Q: What does DFT-r2SCAN give for Rh2SbY5 (space group I4/mcm)?
A: The V_zz(Rh) is 4.42 ×10²¹ V/m², the η_Q(Rh) is 0.87, the V_zz(Sb) is -0.70 ×10²¹ V/m², the η_Q(Sb) is 0.00, the magnitude of e²qQ/h at the Sb site is 9.24 MHz and the highest zero-field quadrupole resonance frequency of the Sb nuclei is 2.77 MHz.

Q: What does r2SCAN+rVV10 give for PbZnIn2Br6 (space group R-3)?
A: The V_zz(Pb) is 8.81 ×10²¹ V/m², the η_Q(Pb) is 0.00, the V_zz(Zn) is 0.157 ×10²¹ V/m², the η_Q(Zn) is 0.00, the magnitude of e²qQ/h at the Zn site is 0.463 MHz and the highest zero-field quadrupole resonance frequency of the Zn nuclei is 0.139 MHz.